Simulation summary

Within GFN1-xTB (tight binding), 2H-WSe₂ ((0001) biaxial strain, ε = +1%) is found to have a total energy per atom referenced to zero strain of 2.328 meV atom⁻¹ and a mean in-plane stress (negative in compression) of 1.947 GPa.
Within PET-OMat-S (machine-learned potential), orthorhombic TiTaSiGe in Pmmm ((001) biaxial strain, ε = -1%) is found to have a total energy per atom referenced to zero strain of 1.610 meV atom⁻¹ and a mean in-plane stress (negative in compression) of -1.643 GPa.
rhombohedral ordered Ge₀.₆₂₅Si₀.₃₇₅ in R3m (ε_[0001] = +1.5%, uniaxial) was studied in Tersoff (force field), where its total energy per atom referenced to zero strain equals 2.375 meV atom⁻¹ and its applied uniaxial stress (σ > 0 for tension) equals 2.357 GPa.
Mo4SSe6Te in Pm (+1.5% uniaxial strain along [010]) was studied in LDA, where its total energy per atom referenced to zero strain equals 2.424 meV atom⁻¹ and its applied uniaxial stress (σ > 0 for tension) equals 2.562 GPa.